First-principles data

H interstitial near the interface of fully strained Al0.5Ga0.5N on GaN(0001), 5.1 Å into the GaN from interface 2, the N face, (000-1), of GaN against Al0.5Ga0.5N, bonded to 1 N at charge +1, bonded to 3 Ga at charge -1 / HSE06 hybrid DFT (remark: one site in one model; one charge is only metastable; its depth differs with its charge; this method missed its lab check; includes rebonding) / vertical level above valence band of GaN (charge 0 to +1): 0.02 eV / relaxation energy after the vertical transition (charge 0 to +1): 3.82 eV / mass-weighted displacement ΔQ between the charge states (+1/0): 7.4 amu^½ Å